antiphase boundary on (0 1 1) with displacement vector 1/2[1 0 0] in fluorite AuAl2 by DFT-r2SCAN (remark: not checked against measurements) -> antiphase boundary (APB) energy 0.685 J/m2
Ni-enriched APB on (1 0 0) with fault vector 1/2[1 -1 1] in CsCl-type NiAl by DFT-r2SCAN (remark: not checked against measurements) -> γ<sub>APB</sub> at μ_Al = μ_Al(elemental) 2.694 J/m2
relaxed (1 2 1) fault (1/2[1 -1 1] APB → R ≈ [0.59 -0.59 0.59]) in the CsCl-type phase of RuAl by RPBE (remark: not checked against measurements; it slid to another displacement vector as it relaxed) -> antiphase boundary (APB) energy 0.865 J/m2
antiphase boundary on (1 0 0) with displacement vector 1/3[0 0 1] in C11b MoSi2 by DFT-PBEsol (remark: not checked against measurements) -> antiphase boundary (APB) energy 2.125 J/m2